With r2SCAN shifted to the HSE06 gap, we obtain for cubic K₄AgPu₃O₁₂ (space group Im-3m, no. 229) an absorption coefficient at 589 nm from direct transitions of 0.00 per μm and a theoretical maximum power conversion efficiency of a 0.5 μm thick solar cell from direct absorption of 14.9 %.
With r2SCAN shifted to the HSE06 gap, we obtain for cubic GaMo₄Te₄Se₄ (space group F-43m, no. 216) an absorption coefficient at 589 nm from direct transitions of 5.5 per μm and a theoretical maximum power conversion efficiency of a 0.5 μm thick solar cell from direct absorption of 21.4 %.
Calculations on cubic Na₃As (trisodium arsenide) (space group Fm-3m, no. 225) with r2SCAN shifted to the HSE06 gap yield an absorption coefficient at 589 nm from direct transitions of 8.1 per μm and a theoretical maximum power conversion efficiency of a 0.5 μm thick solar cell from direct absorption of 27.0 %.
With r2SCAN+rVV10 shifted to the HSE06 gap, we obtain for cubic Cs₂TaCl₆ (space group Fm-3m, no. 225) an absorption coefficient at 589 nm from direct transitions of 0.00 per μm and a theoretical maximum power conversion efficiency of a 0.5 μm thick solar cell from direct absorption of 8.4 %.
With r2SCAN shifted to the HSE06 gap, we obtain for cubic Cs₄AgCa₃F₁₂ (space group Im-3m, no. 229) an absorption coefficient at 589 nm from direct transitions of 0.00 per μm and a theoretical maximum power conversion efficiency of a 0.5 μm thick solar cell from direct absorption of 5.0 %.
Calculations on cubic Cs₂CdSnI₆ (space group Fm-3m, no. 225) with r2SCAN+rVV10 shifted to the HSE06 gap yield an absorption coefficient at 589 nm from direct transitions of 21 per μm and a theoretical maximum power conversion efficiency of a 0.5 μm thick solar cell from direct absorption of 10.4 %.
With r2SCAN shifted to the HSE06 gap with spin–orbit coupling, we obtain for cubic CsYbBr₃ (space group Pm-3m, no. 221) an absorption coefficient at 589 nm from direct transitions of 0.00 per μm and a theoretical maximum power conversion efficiency of a 0.5 μm thick solar cell from direct absorption of 9.7 %.
With r2SCAN shifted to the HSE06 gap, we obtain for cubic RbK₄Pu₃O₁₂ (space group Im-3m, no. 229) an absorption coefficient at 589 nm from direct transitions of 0.00 per μm and a theoretical maximum power conversion efficiency of a 0.5 μm thick solar cell from direct absorption of 10.2 %.
With r2SCAN shifted to the HSE06 gap with spin–orbit coupling, we obtain for cubic CaPo (calcium polonide) (space group Fm-3m, no. 225) an absorption coefficient at 589 nm from direct transitions of 2.5 per μm and a theoretical maximum power conversion efficiency of a 0.5 μm thick solar cell from direct absorption of 16.8 %.
Calculations on half-Heusler ZrNiPb with r2SCAN shifted to the HSE06 gap with spin–orbit coupling yield an absorption coefficient at 589 nm from direct transitions of 46 per μm and a theoretical maximum power conversion efficiency of a 0.5 μm thick solar cell from direct absorption of 6.9 %.
Calculations on Ag₇PSe₆ argyrodite with r2SCAN shifted to the HSE06 gap yield an absorption coefficient at 589 nm from direct transitions of 5.4 per μm and a theoretical maximum power conversion efficiency of a 0.5 μm thick solar cell from direct absorption of 30.7 %.
With r2SCAN shifted to the HSE06 gap, we obtain for pyrochlore Tm₂Ru₂O₇ an absorption coefficient at 589 nm from direct transitions of 9.4 per μm and a theoretical maximum power conversion efficiency of a 0.5 μm thick solar cell from direct absorption of 21.4 %.